First-principles data

GGA-PBEsol predicts that the band of the Si-N stretch of NH2 bonded to Si (mixed with the motion of the slab's own bonds; 6 modes per cell) at the reacting site before the step N-H* + HfBr4 → N-HfBr3* + HBr on β-Si3N4(0001) with NH2 and NH coverages of 6.0 and 6.0 nm⁻² (cell area 1.5 nm²) (remark: such values missed their lab check in r2SCAN+rVV10) has a harmonic wavenumber (intensity-weighted mean) of 823 cm-1.